Computed values

NaMgGe (P4/nmm, tetragonal) was studied in r2SCAN, where its cell volume per atom equals 23.6 Å³/atom.